Simulation summary

ordered Ge0.5Sn0.5O2 (space group Cmmm), vanadium dopant on a germanium site, substituted fraction x = 1/4; DFT-PBE; net spin moment of the cell 1 μB; largest spin moment on one atom 0.771 μB
ordered Mg0.25Cd0.75O (010) surface (space group Amm2), 8.7 Å thick film; PBE+D3(BJ); electron affinity 5.27 eV